DFT results

| formula | symmetry | functional | Drude plasma frequency [eV] |
|---|---|---|---|
| ZrBCl | P3̄m1, No. 164 | r2SCAN, from the optical spectrum | 3.50 |